Computed values

Within optB88-vdW//rev-vdW-DF2, RuO2 on C-precovered Ru(0001) (3.9 C/nm²) (cell cross-section 1.02 nm^2) (remark: the same calculation in rev-vdW-DF2 missed its lab check on clean surfaces; the search may have missed a lower arrangement of the layer) is found to have an adsorbate binding energy (negative = attractive) of -4.58 eV and a change in adsorption energy relative to the clean surface (positive = weaker binding) of 0.38 eV.

Within r2SCAN+rVV10, wurtzite-structure Al0.75Sc0.25N with 8.33% of its cation sites occupied by Ga (0 GPa, Al32Sc12Ga4N48 quasirandom supercell, single configuration, one polar domain) (remark: not checked against measurements) is found to have a second-order elastic constant C11 of 328 GPa, a second-order elastic constant C12 of 148 GPa, a second-order elastic constant C13 of 128 GPa, a second-order elastic constant C33 of 255 GPa and a second-order elastic constant C44 of 103 GPa.

Within PBEsol ΔSCF on r2SCAN+rVV10 geometries, a C atom (bonded to 3 H and N; one of 2 alike) of intact adsorbed HNMe2 on non-crystalline InGaZnO4 carrying 6.9 OH per nm² of surface (surface coverage 0.86 nm⁻²) (remark: its lab check passed, but had no case like this; one small patch, and a learned potential made the glass; the surface is metastable, as it has a lower form) is found to have a BE(C 1s) relative to E_vac of the surface prior to adsorption (single-line experimental calibration) of 290.86 eV.

Within r2SCAN+rVV10, the reaction La-O + HF → La-F + H-O of one molecule with one La-O bond in amorphous LaAlO3 (at one 2.5 Å bond picked as typical, with the attacked La bonded to 6 O, and the leaving O to 1 Al and 3 La at angles of 94°, 98° and 141° to the bond) (remark: this method missed its lab check on reaction energies; a learned potential made the glass; other bonds change too; the search is unsure in glasses with a metal; the molecule falls apart with no barrier) is found to have an E(product) − E(empty glass) − E(free molecule) of -1.25 eV.

a free-standing (001) film of 6 cation layers cut from polar orthorhombic (Pca21) ZrO2 (polar axis c, at -1.5% biaxial strain, with 1 × (OH⁻ added on the positive face and H⁺ added on the negative face) per 26 Å² cell) was studied in LDA on r2SCAN+rVV10 geometries (remark: not checked against measurements; rough, as the bare film leaves this phase), where its E_ads per charge pair put on the faces of the bare film by taking up H2O (negative if favourable) equals -1.833 eV.

An O atom (in MoO2; bonded to Mo, and to Ti of the surface; one of 2 alike) of the adsorbed product of the step MoO2Cl* → MoO2* + Cl* (earlier: MoO2Cl2 dissociates at its bond to Cl) on pristine TiN(100) (surface coverage 0.86 nm⁻²) was studied in r2SCAN on r2SCAN+rVV10 geometries (remark: the product may have lower forms), where its atoms-in-molecules (AIM) charge on O in the ground state equals -1.08 e, its QTAIM charge of O in the presence of the core hole, including the hole's charge equals -0.74 e and its gain in QTAIM electron population of the adsorbate due to the core hole (exaggerates the charge transfer) equals 0.82.

A neutral single vacancy (VZr) in hexagonal Zr (zirconium) (space group P6_3/mmc) was studied in r2SCAN+rVV10 on rescaled r2SCAN geometries (remark: not checked against measurements), where its E_form equals 2.39 eV. When Zr (β (bcc), Im-3m) is measured, the vacancy formation energy is 1.75 eV.

a 5-atom Ag cluster on bare TaC(100) (unreacted with the surface) was studied in DFT (PBEsol) (remark: the same calculation in r2SCAN+rVV10 missed its lab check), where its energy of the heaped or upright form less the flat-lying form equals 0.02 eV.

Within PW6B95-D3(BJ)//ωB97X-D3(BJ) (ωB97X-V for some structures), the gas-phase oxygen transfer Ru(PhEt) + N2O → RuO(PhEt) + N2 (PhEt: ethylbenzene) (remark: the same calculation in ωB97M-V missed its lab check on activation energies; a lower saddle may exist) is found to have a ΔH_TS (T = 298 K, triplet, step 1/2, rel. to separated reactants) of -19.0 kJ mol⁻¹.

protonation of adsorbed acac by CH3OH* to form Hacac* and CH3O* on Rh(211) (Hacac: acetylacetone (enol), acac: acetylacetonate) was studied in RPBE//rev-vdW-DF2 (remark: not checked against measurements), where its reaction energy for separately adsorbed reactants and products equals -0.19 eV.

Within optB88-vdW//rev-vdW-DF2, the SiH3OH* fragmentation step giving SiH3* + OH* on an Mo(111) slab (remark: not checked against measurements) is found to have a reaction energy for separately adsorbed reactants and products of -1.27 eV.

Within r2SCAN + T-matrix and Boltzmann transport, an In-on-B substitution (InB) in cubic boron arsenide (charge q = 0, n_def = 1×10²⁰ cm⁻³) (remark: this method missed its lab check) is found to have a ⟨τ_ph-def⁻¹⟩ at 1.5 THz (mass difference only) of 0.55 ns⁻¹, a ⟨τ_ph-def⁻¹⟩ at 2 THz (mass difference only) of 2.2 ns⁻¹, a ⟨τ_ph-def⁻¹⟩ at 3 THz (mass difference only) of 30 ns⁻¹, a ⟨τ_ph-def⁻¹⟩ at 4 THz (mass difference only) of 130 ns⁻¹, a ⟨τ_ph-def⁻¹⟩ at 6 THz (mass difference only) of 35 ns⁻¹ and a ⟨τ_ph-def⁻¹⟩ at 8 THz (mass difference only) of 48 ns⁻¹.

The reaction [C5H7O2]* + Ru(dmbd)(CO)3 → [C5H7O2]Ru(dmbd)(CO)2* + CO (Ru(dmbd)(CO)3 = tricarbonyl(2,3-dimethylbutadiene)ruthenium) at a full inhibitor layer of acetylacetone (enol) (bound by Hacac + NH2* → C5H7O2* + NH3; 3.4 per nm²) on amorphous Si3N4, surface groups: 4.3 NH2/nm² + 4.3 NH/nm² (simulation cell cross-section 1.16 nm²) was studied in HSE06-D3(BJ)//r2SCAN+rVV10 (remark: not checked against measurements; an unconfirmed saddle; its edge-sharing tetrahedra may be unusually reactive; one patch of a glass that a learned potential made; the slab has a lower form), where its apparent activation energy relative to the separated reactants equals 1.12 eV and its activation barrier from the adsorbed state equals 1.73 eV.

a free pair of neutral zirconium and barium atoms (lowest state identified, spin-unrestricted SCF) was studied in scalar-relativistic LDA (remark: unlike r2SCAN's), where its twice the total spin projection (2S_z) at 1 Å equals 0.00, its twice the total spin projection (2S_z) at 2 Å equals 0.00, its twice the total spin projection (2S_z) at 2.2 Å equals 0.00 and its twice the total spin projection (2S_z) at 2.4 Å equals 0.00.

the reactant complex of the gas-phase ligand exchange MoO2F2 + AlCl3 → MoO2ClF + AlCl2F (singlet) was studied in ωB97X-D3(BJ), where its entropy difference ΔS vs. free reactants (298 K, 1 bar) equals -165.0 J/(mol K), its O···Al separation in the additional bonding contact between the reactants equals 1.82 angstrom, its bond order (Mayer) of the additional O···Al bonding interaction between the reactants equals 0.70 and its net Hirshfeld charge on the first reactant moiety equals 0.07 e.

the aqueous cleavage of the Si-O bond of SiF2-O in the ring SiF2O(SiH2O) (a cluster model of strained SiO2) by acid hydrolysis with H3O⁺ (explicit solvation by 3 further H2O, 1 mol dm⁻³ etchant, by an associative mechanism) was studied in PBE0-D3(BJ)/SMD//B3LYP-D4 (remark: this method missed its lab check; the change with temperature is unreliable; rough, as its top isn't a saddle; probably too high, as the hydronium must stay beside the bond), where its log10 of the per-bond transition state theory rate in s⁻¹ at 80 °C in 1 M etchant equals 6.3 and its log10 of the per-bond transition state theory rate in s⁻¹ at 160 °C in 1 M etchant equals 6.0.

Within harmonic transition-state theory on RPBE//rev-vdW-DF2, the surface reaction CH3NH2_ads → CH3NH_ads + H_ads on CoSi(100), Co/Si termination is found to have a log10 of the forward rate constant in s⁻¹ at 200 °C of 0.4, a log10 of the forward rate constant in s⁻¹ at 300 °C of 2.5, a log10 of the forward rate constant in s⁻¹ at 400 °C of 4.1, a log10(k_rev/s⁻¹) at 300 °C, per site at unit coverages of 3.4 and a reactive sticking coefficient at 300 °C (log10) of -7.8.

Within DD-r2SCAN, a P-on-O substitution (PO) in monoclinic hafnia (O sublattice position coordinated by 4 Hf atoms, mean separation 2.20 Å, total spin magnetization 0 μB (charge state +5), 1 μB (charge state +4), metastable state of the +5 defect) (remark: it has rearranged away from the named sites; one charge is never the lowest (negative U); an unsure charge correction; one vibration describes it poorly; the host also self-traps holes; such barriers missed their lab check, and real ones can be far lower) is found to have a classical thermal barrier for hole capture from the 1D configuration-coordinate model, starting charge state +4 of 0.09 eV and an E_b (Marcus), hole capture, q = +4 of 0.01 eV.

Within transition-state theory on rev-vdW-DF2//r2SCAN+rVV10, bis(ethylcyclopentadienyl)ruthenium adsorbed on a full inhibitor layer of aniline (bound by aniline → C6H6N* + ½ H2; 2.0 per nm²) on Co(0001) (clean surface) (1.47 nm² surface unit cell, gas-phase pressure of 10 Pa) (remark: not checked against measurements; the inhibitors move aside, over an unknown barrier; with estimated vibrations) is found to have a common logarithm of the fraction of sites occupied by the intact molecule at equilibrium at 250 °C, disregarding reactions of -5.6.

Within B2GP-PLYP-D3(BJ)//ωB97X-D3(BJ), the gas-phase ion-pair formation e⁻ + CuCp → Cu⁺ + Cp⁻ + e⁻ (remark: not checked against measurements) is found to have a thermodynamic threshold energy at 0 K of 8.36 eV.

An In atom (bonded to 5 O; 3.26 Å from the defect) at interstitial H (charge -1; as H on metal; nearest metals Zn at 1.7 Å, Zn at 1.8 Å, In at 2.1 Å, In at 3.1 Å and In at 3.3 Å) in amorphous In-Ga-Zn-O (In:Ga:Zn = 2:1:1) was studied in r2SCAN meta-GGA (remark: not checked against measurements; a learned potential made the glass; usually not the lowest form at this charge; without the cell's charged background, about 0.2 eV higher per unit of positive charge; with the core hole its sign may differ), where its initial-state In 1s core-level shift (CLS) from the mean In binding energy in the defect-free film equals 0.30 eV and its change in the atom's initial-state In 1s binding energy on introducing the defect equals 0.02 eV.

Within HSE06 hybrid DFT, O-vacancy defect near the interface of an amorphous Al2O3 film on amorphous InGaZnO4 (3.2 Å from interface 1 in a-Al2O3, coordinated by 4 Al) (remark: one site in one model; the defect moves or rebonds away from this site) is found to have a total spin magnetic moment (q = +2) of 0.00 Bohr magnetons and a minimum aluminum–aluminum separation across the vacancy in the +2 charge state of 2.77 angstrom.

Cl adatom layer on Ti5Si3(0001) terminated by both Si and Ti atoms (cell cross-section 1.44 nm^2) was studied in rev-vdW-DF2 (remark: the surface itself rearranges; the program warned about an electronic state), where its work function for an areal density of 9.7 adsorbates per nm² equals 5.70 eV and its mean Bader partial charge summed over each adsorbate, at 9.7 adsorbates per square nanometer equals -0.61 e.

Within DFT (PBEsol), the band of the Hf-N stretch of N bonded to two C and Hf (mixed with the rock of CH3 bonded to N; 3 modes per cell) at the reacting site after the step O-H* + Hf(NEtMe)4 → O-Hf(NEtMe)3* + HNEtMe on (2×1)-reconstructed Si(100) surface with each dimer capped by one OH and one H and all OH on the same side of the row (supercell cross-section 1.2 nm²) (remark: not checked against measurements; the product may have lower forms) is found to have an integrated IR absorption intensity per cell, polarised along the surface normal of 2.8 km/mol.

Within r2SCAN meta-GGA, the Σ51 (772)[1-10] symmetric tilt grain boundary in bcc Nb is found to have a minimum Nb–Nb separation of 2.49 angstrom.

Within PBEsol (partly with r2SCAN force constants) + T-matrix and Boltzmann transport, a Ge-on-Al substitution (GeAl) in zinc-blende aluminium phosphide (space group F-43m) (q = +1, n_def = 1 × 10²⁰ cm⁻³, no scattering by free carriers) (remark: the same calculation in r2SCAN missed its lab check on dopants that give free carriers; the defect's scattering is probably a little low) is found to have a lattice thermal conductivity κ_L at 300 K for a boundary mean free path of 20 nm of 10.4 W/m-K, a lattice thermal conductivity κ_L at 300 K for a boundary mean free path of 100 nm of 21.4 W/m-K and a lattice thermal conductivity κ_L at 300 K for a boundary mean free path of 1000 nm of 37.4 W/m-K.

Within r2SCAN on HSE06 geometries, a Mn-on-Si substitution (MnSi) in 4H-silicon carbide (4H polytype, charge 0, spin 3/2, on the hexagonal site of Si, about C3v symmetry, nucleus: Si with 4 C at 1.87 to 1.89 Å, 3.12 Å from the atom with the most spin, mean of 3 alike) (remark: may be spin-contaminated) is found to have a local spin population from Voronoi analysis of 0.024 electrons.

the gas-phase dissociative ionization e⁻ + Zr(MeCp)(OMe) → Zr(MeCp)⁺ + OCH3 + 2 e⁻ was studied in B2GP-PLYP-D3(BJ)//ωB97X-D3(BJ) (remark: not checked against measurements), where its thermodynamic threshold energy at 0 K equals 10.63 eV.

Within scalar-relativistic Hartree-Fock, a free pair of neutral strontium and iodine atoms (lowest-energy state found, with respect to the isolated atoms) (remark: not checked against measurements) is found to have an interatomic potential energy U(r) at r = 0.8 Å of 622.8 eV, an interatomic potential energy U(r) at r = 0.9 Å of 398.1 eV, an interatomic potential energy U(r) at r = 1 Å of 267.2 eV, an interatomic potential energy U(r) at r = 1.1 Å of 185.0 eV, an interatomic potential energy U(r) at r = 1.2 Å of 130.3 eV and an interatomic potential energy U(r) at r = 1.3 Å of 92.76 eV.

Within PBE0-D4//rev-vdW-DF2, solid Ru(C12H21O)(C5Me5) (C12H21O has SMILES C=C(C=C([O-])C(C)(C)C)C(C)(C)C) (molecular P212121 phase with a 4-formula-unit primitive cell) (remark: the same calculation in rev-vdW-DF2 missed its lab check on differences between like compounds) is found to have a magnitude of the static lattice energy (vibrations neglected) of 100.2 kJ mol⁻¹, an estimated sublimation enthalpy ΔH_sub at 298 K (static ΔE_sub − 2RT) of 95.2 kJ mol⁻¹ and a D4 vdW part of the vibrationless sublimation energy of 121.8 kJ mol⁻¹.

scandium-doped GaN, hexagonal BN-like polymorph with planarity enforced, 16.7% cation-site doping (in-plane lattice fixed to that of wurtzite (0001) at +2% biaxial strain, one Ga40Sc8N48 special quasirandom structure) was studied in DFT (PBEsol) (remark: not checked against measurements), where its a-axis lattice constant equals 3.303 angstrom and its cell parameter c equals 4.775 angstrom.

Within r2SCAN ΔSCF, a S-on-N substitution complexed with an interstitial H atom (S_N–H_i) in hexagonal gallium(III) nitride (charge 0, atom: Ga with 1 H at 1.61 Å, 3 N at 1.95 to 1.96 Å and 1 S at 2.35 Å, 1.6 Å from the defect) (remark: such values missed their lab check, which had only other elements) is found to have a binding-energy shift of the Ga 2p photoemission peak from its position in the defect-free material of -0.39 eV, an initial-state contribution to the Ga 2p core-level shift relative to the perfect crystal of -0.21 eV and a final-state relaxation contribution to the Ga 2p BE shift from the perfect-lattice value of -0.18 eV.